* trigonal MgZn$_2$O$_3$ in #156: PBEsol lowest optical phonon at the zone centre (negative if imaginary) 61.55 cm⁻¹
* AlCl3, two-dimensional crystal, biaxially strained in plane by -1%: PBEsol electron affinity 2.25 eV
* tetragonal Mn$_2$RhPd in #123: PBE (remark: not the ground state) density 9.040 g/cm³, mean distance to the nearest neighbour 2.658 Å, lattice constant a 3.095 Å, lattice constant c 6.123 Å, mean distance from the Rh site to its 8 nearest neighbours 2.645 Å
* dhcp Au: LDA (remark: doubtful) mean Fermi velocity 12.26 10⁵ m/s